Calculations on Si on the Zr site complexed with H in an interstitial position in monoclinic ZrO2 (charge 0, spin 1/2, about C1 symmetry, nucleus: O with 1 H at 1.00 Å and 3 Zr at 2.17 to 2.26 Å, 2.92 Å from the atom with the most spin) with r²SCAN on HSE06 geometries (remark: this charge is never the stable one) yield a quadrupole coupling eQVzz/h of ¹⁷O of -5.63 MHz and a net spin on the atom (in its Voronoi cell) of 0.082 electrons.
Calculations on the splitting of surface-bound HI into hydrogen and iodine adatoms on the (111) face of iridium already carrying 2.9 PF3 per square nanometer (in-plane cell area 1.03 nm²) with r²SCAN+rVV10//rev-vdW-DF2 (remark: not checked against measurements) yield a reaction energy (each species adsorbed separately) of -1.88 eV.